[DFT (r2SCAN)] LiIrAsP (space group #186): G = 59 GPa, elastic modulus = 153 GPa
[r2SCAN+U] Cu2Ta4O11 (space group #15): G = 48 GPa, elastic modulus = 134 GPa
[DFT (r2SCAN)] TlBa2W2ReO12 (space group C2/c): G = 19 GPa, elastic modulus = 49 GPa
[DFT (r2SCAN)] TlLa6Hf10Se6S20 (space group #12): G = 19 GPa, elastic modulus = 48 GPa